Q: What does LAK on r2SCAN geometries give for a Ga atom (bonded to 4 O; to 5 O without the defect; 2.28 Å from the defect) at an O vacancy holding two H (charge +2; as one H on metal and a hydroxyl; the missing O was bonded to 3 Ga; nearest metals Ga at 1.8 Å, Ga at 1.9 Å, Ga at 2.3 Å, Ga at 3.0 Å and Ga at 3.7 Å) in amorphous Ga2O3 (remark: such values missed their lab check; a learned potential made the glass)?
A: The C_Q(⁷¹Ga) is 10.0 MHz.